Nd2YIn3O9 (space group P63cm) (gap: G0W0) was studied in G0W0@r²SCAN (remark: 4f levels left out), where its calculated G0W0 direct quasiparticle gap equals 4.25 eV. Within G0W0@r²SCAN, LiSbO2 (space group P21/c) (gap: G0W0) is found to have a calculated G0W0 direct quasiparticle gap of 5.25 eV. Sc2Ge2O7 (space group #96) (gap: G0W0) was studied in G0W0@r²SCAN, where its calculated G0W0 direct quasiparticle gap equals 6.73 eV. the hafnium titanium tin oxide HfTi2SnO7 (space group #8) (gap: G0W0) was studied in G0W0@r²SCAN, where its calculated G0W0 direct quasiparticle gap equals 3.42 eV. Within G0W0@r²SCAN, the potassium magnesium niobium oxide K2MgNb4O8 (space group #166) (gap: G0W0) is found to have a calculated G0W0 direct quasiparticle gap of 2.47 eV. Ba2HgF6 (space group P21/c) (gap: G0W0) was studied in G0W0@r²SCAN, where its calculated G0W0 direct quasiparticle gap equals 6.84 eV. the sodium cadmium fluoride Na2CdF4 (space group #227) (gap: G0W0) was studied in G0W0@r²SCAN, where its calculated G0W0 direct quasiparticle gap equals 8.47 eV.